Calculated properties

Crystal & Case & Functional & Remark & Result \\
\hline
Si₂H₆(ads) → 2 SiH₃(ads) on Mo(110) with 8.0 preadsorbed O atoms per nm² & supercell area of 1.12 nm² & optB88-vdW//rev-vdW-DF2 & the same calculation in rev-vdW-DF2 missed its lab check on clean surfaces' barriers; the layer rearranges into a higher form than its reference, and a lower one may exist; an adsorbed state may be short-lived & reverse activation energy relative to the separately adsorbed products 0.76 eV \\
the reaction Si3H8* → SiH3SiHSiH3* + H* on Si-terminated C54-TiSi2(111) precovered with 10.3 Cl per nm² & 1.36 nm² cell & optB88-vdW//rev-vdW-DF2 & the same calculation in rev-vdW-DF2 missed its lab check on clean surfaces' barriers; the surface itself rearranges; the layer rearranges into a lower form than its reference; an adsorbed state may be short-lived; the layer rearranges into a higher form than its reference, and a lower one may exist; the layer has a lower arrangement that the search missed; counts from the reactant's rearranged layer; the top may be too high, as its layer is in a higher form than the reactant's; may include a further rebuilding of the surface & reverse activation energy relative to the separately adsorbed products 1.96 eV \\
the reaction CuI* → Cu* + I* on Al-terminated θ-CuAl2(001) precovered with 10.9 Al per nm² & 1.46 nm² cell & rev-vdW-DF2 & this method missed its lab check on clean surfaces' barriers; the saddle has no imaginary mode on a rigid slab & reverse activation energy relative to the separately adsorbed products 0.50 eV; transition-state level on the energy profile, with the gas-phase reactant as zero -3.43 eV; transition-state energy relative to that on the clean surface, both referenced to the gas phase -0.55 eV \\
RuH₂(PF₃)₄* dissociation into RuH₂(PF₃)₃* and PF₃* on Ru(0001) with 5.7 preadsorbed CO per nm² & supercell area of 1.59 nm² & RPBE//rev-vdW-DF2 & further bonds break past the saddle; the top lies below the separated reactants or products & reverse activation energy relative to the separately adsorbed products 2.15 eV; transition-state level on the energy profile, with the gas-phase reactant as zero 1.90 eV \\
RhCl(PF₃)* dissociation into RhCl* and PF₃* on N-precovered Rh(111) (6.0 N/nm²) & supercell area of 1.01 nm² & r2SCAN+rVV10//rev-vdW-DF2 & the same calculation in rev-vdW-DF2 missed its lab check on clean surfaces' barriers; the layer rearranges into a lower form than its reference; the layer has a lower arrangement that the search missed; the slab's lower magnetic state isn't used & reverse activation energy relative to the separately adsorbed products 1.26 eV \\
SiHCl₃* → SiHCl₂* + Cl* on Si-precovered Ni/Si-terminated NiSi(111) (2.6 Si/nm²) & supercell area of 1.16 nm² & RPBE//rev-vdW-DF2 & - & reverse activation energy relative to the separately adsorbed products 2.15 eV; transition-state level on the energy profile, with the gas-phase reactant as zero 1.65 eV \\
F loss from SiF₄* to give SiF₃* and F* on the Si-terminated (112) facet of tetragonal-phase MoSi₂ already covered by 14.5 F adatoms per nm² & supercell area of 1.24 nm² & optB88-vdW//rev-vdW-DF2 & the same calculation in rev-vdW-DF2 missed its lab check on clean surfaces' barriers; the surface itself rearranges; the layer rearranges into a higher form than its reference, and a lower one may exist; an adsorbed state may be short-lived; the layer has a lower arrangement that the search missed; counts from the reactant's rearranged layer; the top may be too high, as its layer is in a higher form than the reactant's; may include a further rebuilding of the surface; only an estimate, as no saddle converged & reverse activation energy relative to the separately adsorbed products 2.32 eV \\
reaction CHC* → CH* + C* on Al/Sc-terminated Al3Sc(111) precovered with 13.8 N per nm² & supercell area of 1.16 nm² & RPBE//rev-vdW-DF2 & the surface itself rearranges; the layer rearranges into a higher form than its reference, and a lower one may exist; an adsorbed state may be short-lived; an adsorbed atom has sunk below the surface; the layer has a lower arrangement that the search missed; the barrier may be too high, as the path starts above the reactants' lowest state; counts from the reactant's rearranged layer; the top may be too high, as its layer is in a higher form than the reactant's; the layer is metastable & reverse activation energy relative to the separately adsorbed products 2.58 eV \\
bond-breaking step C₂H₄* → CH₂CH* + H* on carbon-precovered iridium (111), 3.9 C nm⁻² & supercell area of 1.03 nm² & optB88-vdW//rev-vdW-DF2 & the same calculation in rev-vdW-DF2 missed its lab check on clean surfaces' barriers; the layer rearranges into a lower form than its reference; the search may have missed a lower arrangement of the layer & reverse activation energy relative to the separately adsorbed products 0.41 eV \\
reaction Co(CH3NC(CH3)NCH2)* → Co* + CH3NC(CH3)NCH2* on Co/Si-terminated CoSi(100) precovered with 6.8 SiCl per nm² & supercell area of 1.17 nm² & optB88-vdW//rev-vdW-DF2 & the same calculation in rev-vdW-DF2 missed its lab check on clean surfaces' barriers; the layer rearranges into a higher form than its reference, and a lower one may exist; an adsorbed state may be short-lived; the layer has a lower arrangement that the search missed; the saddle has no imaginary mode on a rigid slab; the layer rearranges into a lower form than its reference & reverse activation energy relative to the separately adsorbed products 0.70 eV \\
reaction SiH2I2* → SiHI2* + H* on Si-terminated CoSi2(111) precovered with 4.0 (Cp) per nm² & supercell area of 1.49 nm² & r2SCAN+rVV10//rev-vdW-DF2 & the same calculation in rev-vdW-DF2 missed its lab check on clean surfaces' barriers; the layer rearranges into a higher form than its reference, and a lower one may exist & reverse activation energy relative to the separately adsorbed products 0.77 eV \\